DFT results

1. rhombohedral bismuth telluride, substitutional P impurity at the Te site (P_Te), 6c site, 3 Bi and 2 Te neighbors at an average distance of 3.36 Å: r2SCAN+rVV10 Bader charge of the P atom in charge state -1 -0.66 e